NaPdF3 (P-1) by r²SCAN => magnetic moment per atom 0.00 μ_B/atom
zhangpeishanite (barium fluorochloride) by r²SCAN => highest principal lattice thermal conductivity (LTC) at room temperature from an r2SCAN phonon BTE calculation 3.34 W/mK
Sc5Pd4Si6 (Immm, orthorhombic) by r²SCAN => phonon-limited resistivity at room temperature along the most conductive direction (r2SCAN) 31.28 μΩ cm
ThRhSi3 (I4mm, tetragonal) by Eliashberg theory (on r²SCAN's linear response, with PBEsol's spin-orbit correction) => product λ⟨ω²⟩ of EPC constant and mean square phonon frequency in r2SCAN, with any SOC correction 270 meV², logarithmic average phonon frequency ω_log 18.8 meV
TaAu3 (P4/mmm, tetragonal) by r²SCAN => rigidity modulus 41 GPa, Young's modulus E 114 GPa
rocksalt calcium oxide (Fm-3m, cubic) by r²SCAN => highest principal lattice thermal conductivity (LTC) at room temperature from an r2SCAN phonon BTE calculation 28.28 W/mK
Bi2Mg4O9 (P-3c1, trigonal) by r²SCAN => compression modulus 141 GPa
Y5TeSe4 (C2/m, monoclinic) by r²SCAN+rVV10 => compression modulus 82 GPa
(11-3)-oriented CaLaCoNbO6 surface (Pc, monoclinic) by r²SCAN => E_surf 1.22 J m⁻²
Mg4TeSe3 (R3m, rhombohedral) by AMSET without the carriers' screening of phonons (r²SCAN's bands fitted to HSE06's, with spin-orbit coupling) => polar optical phonon (POP) fraction of intrinsic electron scattering at 900 K 96 %, thermoelectric power factor (PF) anisotropy ratio, best/worst axis, with electron doping optimised for the best axis (AMSET, T = 900 K) 1.1, AMSET power factor at 900 K and optimal electron doping along the most favourable axis 4.0 μW/(cm K²), electrical conductivity σ calculated with AMSET for 10¹⁹ cm⁻³ electron doping at 900 K 51 S/cm, AMSET carrier mobility at an n-type doping level of 10¹⁹ cm⁻³ and T = 900 K 32 cm² V⁻¹ s⁻¹
(001)-oriented TlScO2 surface (Pmmn, orthorhombic) by r²SCAN+rVV10 => E_surf 0.22 J m⁻²
Ag2Al2SeS3 (C2, monoclinic) by r²SCAN+rVV10 => volume 21.7 Å³/atom
(110)-oriented Ni2TiSi surface (Fm-3m, cubic), spin-paired calculation by r²SCAN => E_surf 1.86 J m⁻²
beta-strontium orthosilicate by HSE06 (remark: without LO-TO splitting) => maximum zone-center phonon frequency (no LO-TO splitting) 974 cm^-1
(100)-oriented Ca3Ag4Al7 surface (C2/m, monoclinic) by r²SCAN => work function 3.40 eV
(01-12)-oriented Ir2Ge3 surface (R-3c, rhombohedral) by r²SCAN => work function 4.48 eV
Ca3PdSi3 (Cmcm) by r²SCAN => compression modulus 69 GPa
Be2Si2As3P (C2) by r²SCAN+rVV10 => volume 18.2 Å³/atom
PbPdF6 (R-3, rhombohedral) by r²SCAN => theoretical density 5.75 g/cc, decomposition energy (negative if stable) 23 meV atom⁻¹, cohesive energy of the solid 3.44 eV per atom
Ba4ZrTi3O12 (I4mm, tetragonal) by MPB, on r²SCAN with the gap of HSE06 => minimum pitch between two waveguides at 633 nm 884 nm
InGeSe3 (R-3) by HSE06 => calculated electronic band gap 1.72 eV
Sc4NiBi2 (I4/mcm, tetragonal) by r²SCAN => theoretical density 6.60 g/cc, decomposition energy (negative if stable) 18 meV atom⁻¹, cohesive energy of the solid 4.26 eV per atom, electronic density of states at the Fermi level N(E_F) 0.18 per eV per atom
(210)-oriented Cd5SeS4 surface (I-4, tetragonal) by r²SCAN+rVV10 => E_surf 0.56 J m⁻²
Ag2ZnSiTe4 (I-4, tetragonal) by HSE06 => volume 30.1 Å³/atom